First-principles data

Task: estimate the PBE0-D3(BJ)//ωB97X-D3(BJ) result for a gas-phase ligand-exchange intermediate (reactants RhF6 + Al(C2H5)3, products Rh(C2H5)F5 + Al(C2H5)2F) (quartet, whose only reacting bonds are the old Rh-F and the new Al-F, off the path) (remark: not checked against measurements).
Answer: ΔH(298 K) relative to separated reactants -538.8 kJ mol⁻¹

Task: estimate the r2SCAN+rVV10 result for a surface W atom (bonded to 10 W, and to 2 C and Mg of the adsorbate; 0.2 Å above the adsorbate-free surface's top heavy atom; one of 2 alike) beside intact adsorbed MgCp2 on W(110) (clean surface) (0.88 nm⁻² coverage) (remark: partly dissociated, with a bond stretched by over 18%).
Answer: shortest W–W bond length 2.72 Å, longest W-W bond distance 3.23 Å, shortest surface–adsorbate W–C distance 2.33 Å, maximum W–C bond distance to the adsorbate 2.47 Å and bond length between surface W and adsorbate Mg 3.00 Å

Task: estimate the harmonic transition-state theory on RPBE//rev-vdW-DF2 result for the surface reaction CH3NHCCH* → CH3NCCH* + H* over θ-CuAl2(101) (Al/Cu termination) (remark: the surface itself rearranges).
Answer: lg(k_fwd/s⁻¹) at 200 °C -2.1, lg(k_fwd/s⁻¹) at 300 °C 0.5, lg(k_fwd/s⁻¹) at 400 °C 2.3, log10 k_b (s⁻¹ per site, unit coverages) at 300 °C 4.9 and log10 γ at 300 °C, γ = reaction probability per gas-surface collision -2.4

Q: What does r2SCAN+rVV10 give for the reaction Si-H* + MnCp2 → Si-Mn(C5H5)* + CpH (ligand exchange on a hydrogen-ended surface) on Si(100)-(2×1), with one H on each dimer atom (1.18 nm² cell) (remark: not checked against measurements; a higher saddle may lie on the way; a spin crossing wasn't calculated; its electronic state is in doubt; the path was followed in a higher electronic state; the saddle covers only a later part of the step; the saddle covers only part of the step)?
A: The E_a,rev (from adsorbed products) is 1.05 eV.

Q: What does r2SCAN+rVV10 on rescaled r2SCAN geometries give for S trapped at a vacancy of C in WC (P-6m2) (remark: not checked against measurements)?
A: The log10 of the vacancy concentration per host atom required to trap 50% of the S at 100 °C is -104.7, the log10 of the vacancy concentration per host atom required to trap 50% of the S at 400 °C is -57.8 and the log10 of the vacancy concentration per host atom required to trap 50% of the S at 800 °C is -36.0.

Q: What does rev-vdW-DF2 give for SiH2CH3 adsorbed on CsCl-type RuSi(110), Ru/Si termination, F precoverage 12.3 nm⁻² (cell cross-section 0.97 nm^2) (remark: the surface itself rearranges; the layer rearranges into a lower form than its reference; an adsorbed state may be short-lived; the layer has a lower arrangement that the search missed; may include a further rebuilding of the surface)?
A: The net Bader charge of the adsorbate is 0.37 e, the adsorption-induced work function change is -0.40 eV and the harmonic ν_max of the adsorbate is 3065 1/cm.

Q: What does HSE06 give for Zn on Ga's site with added H near the interface of Al2O3 on cation-terminated In0.5Ga0.5As(001) (3.4 Å from interface 1 into the In0.5Ga0.5As, whose upper (001) face is cation-terminated and abuts Al2O3) (remark: one site in one model; not checked against measurements)?
A: The reaction energy ΔE of passivation by atom exchange with H2 molecules, for a Fermi level in the middle of the In0.5Ga0.5As band gap (ΔE < 0 if exothermic) is 0.17 eV.

Task: estimate the r2SCAN result for aluminum vacancy (V_Al) in the vicinity of the Al2O3/Al0.25Ga0.75N(0001) interface (4.1 Å into Al0.25Ga0.75N from interface 2, N-polarity (000-1) face of Al0.25Ga0.75N touching Al2O3, 4 bonds to N) (remark: one site in one model; shallow levels aren't counted; the defect moves or rebonds away from this site).
Answer: thermodynamically stable charge state for E_F at the Al0.25Ga0.75N valence band maximum 3 e and stable charge state at the CBM of Al0.25Ga0.75N -3 e

Task: estimate the transition-state theory on HSE06//r2SCAN+rVV10 with r2SCAN+rVV10's prefactor result for an individual P atom on an uncovered AlN(10-10) substrate (remark: the same calculation in r2SCAN+rVV10 missed its lab check on barriers; assumes that the spin changes freely along the path).
Answer: adatom hop rate per path along the second-easiest diffusion direction at 25 °C 1.9e-25 s⁻¹, adatom hop rate per path along the second-easiest diffusion direction at 100 °C 8.4e-18 s⁻¹, adatom hop rate per path along the second-easiest diffusion direction at 250 °C 4.4e-09 s⁻¹ and adatom hop rate per path along the second-easiest diffusion direction at 400 °C 0.00030 s⁻¹

Q: What does HSE06 on r2SCAN geometries give for 3C-SiC (F-43m) with Mg on 6.25% of the C sites (3.0×10²¹ cm⁻³) (periodic array of neutral dopants, at the undoped r2SCAN lattice, site symmetry 3m, no spin-orbit coupling) (remark: not checked against measurements; another form is close in energy, and other methods may prefer it)?
A: The E_v(doped) − E_v(undoped) for the lowest sublevel of the split edge is -0.362 eV, the lowest-sublevel spectral weight of the split valence band edge E_v is 39 %, the shift caused by doping in the second lowest of the levels split from the top of the valence band is -0.273 eV, the weight of the second-lowest split VBM level in the spectral function is 24 %, the energy shift with doping of the third-lowest level split from the valence band edge is 1.649 eV and the share of spectral weight in the third-lowest sublevel of the split VBM is 15 %.

Task: estimate the ωB97M-V//r2SCAN+rVV10 result for the reaction Y* + 3 F* + HCl(g) → YF2Cl(g) + HF(g) at the added Y atom (originally bonded to 6 F) on YF3(010) surface with one added formula unit of YF3 (1.66 nm^2 surface supercell) (remark: r2SCAN+rVV10 missed its lab check on which materials etch).
Answer: energy change of the overall reaction per etched atom 3.41 eV

Q: What does DD-PBE0 on HSE06 geometries give for the O_i-Nb_Hf complex in monoclinic hafnium oxide (P21/c) (charge -2, spin 1/2, about C1 symmetry, nucleus: Nb with 8 O at 2.03 to 2.37 Å, part of the defect and with the most spin)?
A: The spin density integrated over the atom's Voronoi cell is 0.780 electrons.

Task: estimate the r2SCAN ΔSCF on r2SCAN+rVV10 geometries result for a Cl atom (in Cl4Si2; bonded to Si; one of 4 alike) of reacted Si2Cl6 (split into Cl4Si2 (on O) and 2 × Cl (on Ga)) on clean β-Ga2O3(010) surface (0.73 nm⁻² coverage) (remark: its lab check passed, but had no case like this; the surface is metastable, as it has a lower form; other products may be lower).
Answer: binding energy E_b of the chlorine 2p3/2 level with respect to the vacuum level of the surface without adsorbates (calibrated to one measured line) 204.99 eV

Task: estimate the rev-vdW-DF2 result for an ordered monolayer of the thiol C6HF5S (R-SH → RS* + H*, R = pentafluorophenyl, H* on a surface anion) on bare rutile TiO2(110) (packing density 2.61 molecules/nm², 1 per supercell) (remark: this kind of calculation missed its lab check; sensitive to the slab's thickness; such tilts were far too large).
Answer: chain tilt angle from the surface normal 49 deg

Task: estimate the LAK on r2SCAN geometries result for an In atom (bonded to 6 O; 2.89 Å from the defect) at interstitial H (charge -1; as a hydroxyl; nearest metals In at 2.5 Å, In at 2.6 Å, In at 2.8 Å, In at 2.9 Å and In at 3.0 Å) in a-In2O3 (remark: such values missed their lab check, which had only other elements; a learned potential made the glass; it may ionize in a larger cell; metals trap two of the electrons, and in HSE06 such forms are almost never as stable as charge +1; includes a lasting rearrangement of the glass).
Answer: ¹¹⁵In nuclear quadrupole coupling constant (C_Q) -109 MHz

Task: estimate the rev-vdW-DF2 result for AlO adsorbed on Al/Ru-terminated RuAl(110).
Answer: net Bader charge of the adsorbate -0.38 e, adsorption-induced work function change at a coverage of one adsorbate per 1.01 nm² -0.22 eV and harmonic ν_max of the adsorbate 459 1/cm

Q: What does PBEsol on r2SCAN geometries give for interstitial In in amorphous Hf41Si11N48 (relaxation started from the biggest holes in the network, averaged over sites) (remark: the same calculation in r2SCAN missed its lab check; a learned potential made the glass; single hops understate the barrier to diffusion)?
A: The minimum single-hop barrier is 1.73 eV and the saddle-point solution energy of the lowest-barrier hop vs. bulk In is 2.94 eV.

Q: What does r2SCAN give for the H_i-Ca_Al complex in corundum (alumina) (in the q = 0 charge state) (remark: such values missed their lab check)?
A: The initial-state O 1s core-level binding energy shift relative to the pristine crystal for an atom 2.8 Å from the defect center is -0.76 eV, the initial-state O 1s core-level binding energy shift relative to the pristine crystal for an atom 3.3 Å from the defect center is 0.10 eV, the initial-state O 1s core-level binding-energy shift relative to the perfect crystal (single atom 3.4 Å from the defect center, lower value of the 2 inequivalent sites at that distance) is -0.84 eV, the initial-state O 1s core-level binding energy shift relative to the pristine crystal for an atom 3.4 Å from the defect center (higher value of 2 inequivalent site types at that distance) is 0.19 eV, the initial-state O 1s core-level binding energy shift relative to the pristine crystal for an atom 4.8 Å from the defect center is -0.31 eV and the initial-state O 1s core-level binding energy shift relative to the pristine crystal for an atom 5.3 Å from the defect center is -0.34 eV.

Q: What does optB86b-vdW on r2SCAN geometries give for dissolved Nb in Ni3Si (Pm-3m) (rich limits set by the pure elements or spontaneous vacancies, ignoring other compounds) (remark: the same calculation in r2SCAN missed its lab check; this route is in doubt)?
A: The equilibrium activation energy Q for diffusion via Ni vacancies in the Ni-rich limit, measured from its lowest-energy site is 4.18 eV and the equilibrium activation energy Q for diffusion via Ni vacancies in the Si-rich limit, measured from its lowest-energy site is 1.55 eV.

Q: What does PBEsol ΔSCF on r2SCAN+rVV10 geometries give for a C atom (in C5HF6O2, which has no bond to the surface; bonded to H and 2 C) of reacted hexafluoroacetylacetone (enol) (split into C5HF6O2 (with no bond to the surface) and H (on O)) on (3OH + H2O)/GaN(0001) with one adsorbate on each top-layer Ga (0.95 nm⁻² coverage) (remark: not checked against measurements; the slab has an unscreened polarization field; the surface is metastable, as it has a lower form; other products may be lower)?
A: The ΔE_B(C 1s) relative to C bound to H and 2 C in gaseous H(hfac) is -2.34 eV.

Task: estimate the ωB97M-V/C-PCM//B3LYP-D4 result for the aqueous oxidation of the Ge-H bond of GeH2(GeH3)-H (a cluster model of germanium) by H2O2 with F⁻ (one-step oxidation mechanism, with 3 additional explicit waters, etchant as a preformed complex at 1 M) (remark: this method missed its lab check; B3LYP-D4 and ωB97M-V disagree, so the saddle may be misplaced; probably too high, as this functional overestimates saddles with a long O-O bond; ωB97M-V's barriers for Ge and SiGe are far above those from measured etch rates).
Answer: ΔG‡(25 °C, largest rise from reactants or any earlier minimum) 177.3 kJ mol⁻¹ and log₁₀(k_TST/s⁻¹) per bond (25 °C, [preassociated etchant] = 1 M) -18.3

Task: estimate the r2SCAN-D4/SMD//B3LYP-D4 with no outer waters and a literature proton hydration energy result for the ionization equilibrium [TaO(C3H2O4)(OH)2(H2O)]⁻ ⇌ H⁺ + [TaO(C3H2O4)(OH)3]²⁻ in water (ligand, in any protonation state: malonate) (remark: the same calculation in ωB97M-V/SMD missed its lab check; the method's mean absolute error on like measurements is 4.0 log units).
Answer: acid ionization constant (pK_a) at 25 °C 8.2

Task: estimate the ωB97X-D3(BJ) result for the reactant complex (RC) of the protolysis PtF6(g) + H2O2(g) → Pt(OOH)F5(g) + HF(g) (2S+1 = 3).
Answer: entropy relative to the separated reactants at 298 K and 1 bar -132.6 J/(mol K), F···H separation in the additional bonding contact between the reactants 1.42 Å, Mayer bond index of the additional F–H bond joining the two reactants 0.20, Hirshfeld fragment charge (first reactant) -0.36 e and net unpaired spin population on the atoms from the first reactant 0.99

Task: estimate the ωB97M-V/SMD//B3LYP-D4 result for aqueous Si-N scission with HF as the etching species (SiF3-N(CH3)2 cluster for SiCN) (associative pathway, 3 additional explicit waters, etchant concentration 1 mol/L) (remark: this method missed its lab check; rough, as its top isn't a saddle; ωB97M-V's Si-N barriers are far below those from measured etch rates).
Answer: gas-phase electronic contribution to the activation free energy at 25 °C 49.5 kJ mol⁻¹, implicit solvation contribution to the free energy barrier at 25 °C 29.4 kJ mol⁻¹, zero-point correction to the Gibbs free energy barrier at 25 °C -10.7 kJ mol⁻¹, thermal enthalpy contribution to the Gibbs free energy of activation at 25 °C 2.0 kJ mol⁻¹ and −TΔS‡ at 25 °C -7.3 kJ mol⁻¹